Simulation summary

1. K2As2Se3S in #1: r²SCAN+rVV10 mean Bader basin volume (K) 21.8 Å³, mean Bader basin volume (As) 24.2 Å³, mean Bader basin volume (Se) 36.9 Å³, mean Bader basin volume (S) 34.7 Å³
2. CaRhB in #129: r²SCAN+rVV10 field gradient Vzz (B) 0.76 ×10²¹ V/m², field gradient's asymmetry (B) 0.00, quadrupole coupling size (B) 0.747 MHz, highest NQR line (B) 0.373 MHz